Crystal & Space group & Case & Functional & Remark & Result \\
\hline
wurtzite aluminum nitride & - & pair made of Si on the Al site and B on the Al site (SiAl–BAl), in the q = -1 charge state & DFT (r2SCAN) & such values missed their lab check, which had only other elements & Al 2p initial-state CLS (binding-energy scale, perfect-crystal reference) of one atom at a distance of 2.5 Å from the defect centre -0.08 eV; Al 2p initial-state CLS (binding-energy scale, perfect-crystal reference) of one atom at a distance of 2.9 Å from the defect centre -0.62 eV; Al 2p initial-state CLS (binding-energy scale, perfect-crystal reference) of one atom at a distance of 3.1 Å from the defect centre -0.47 eV; Al 2p initial-state CLS (binding-energy scale, perfect-crystal reference) of one atom at a distance of 3.6 Å from the defect centre -0.94 eV; Al 2p initial-state CLS (binding-energy scale, perfect-crystal reference) of one atom at a distance of 3.8 Å from the defect centre -0.48 eV; Al 2p initial-state CLS (binding-energy scale, perfect-crystal reference) of one atom at a distance of 4.1 Å from the defect centre -0.93 eV \\
α-aluminum oxide & R$\bar{3}$c & pair made of Ga on the Al site and Ga on the Al site (GaAl–GaAl), in the q = 0 charge state & DFT (r2SCAN) & such values missed their lab check, which had only other elements & Al 2p binding-energy shift from the defect-free crystal in the initial-state approximation (average of 5 atoms 2.9 Å from the defect center) -0.03 eV \\